hybrid DFT (HSE06) gives Y4TeSSe4 (space group Cm) a volume of 29.2 Å³ per atom.

DFT-PBEsol gives TiPdNiGa (space group F-43m) a volume of 13.6 Å³ per atom.

DFT-PBEsol gives tetragonal Mn4Fe2PbSi (space group P-4m2) (remark: doubtful) a volume of 12.2 Å³ per atom.

DFT (r2SCAN) gives orthorhombic IrIn3 (space group Pnma) a volume of 20.9 Å³ per atom.

MACE-MPA-0 (machine-learned potential) predicts that tetragonal Ta2AuAl (space group P4/mmm) has a volume of 17.0 Å³ per atom.

hybrid DFT (HSE06) predicts that orthorhombic Ag2CdGeS2Se2 (space group Fmm2) has a volume of 24.9 Å³ per atom.

MACE-MPA-0 (machine-learned potential) gives monoclinic CuPS3 (space group C2/m) a volume of 22.3 Å³ per atom.

DFT-PBEsol predicts that TiNb2Ge2 (space group P4/mbm) has a volume of 16.1 Å³ per atom.

DFT-PBEsol predicts that TiMnIrGe (space group F-43m) has a volume of 13.1 Å³ per atom.

DFT-PBEsol predicts that Li2TlCl3 (space group P-4m2) has a volume of 22.4 Å³ per atom.

DFT-PBEsol gives trigonal Sr5V4O15 (space group P-3m1) a volume of 11.6 Å³ per atom.

hybrid DFT (HSE06) gives orthorhombic BaMg2Te2S (space group Imm2) a volume of 29.5 Å³ per atom.